Simulation summary

| compound | symmetry | theory | result |
|---|---|---|---|
| InAl5 | C2/m | r²SCAN | Bader partial charge averaged over In sites -0.36 e; Bader partial charge averaged over Al sites 0.07 e |
| V10Ge7 | P-31m | r²SCAN | d ln M/d ln V 8.53; inverse volume compressibility 123 GPa |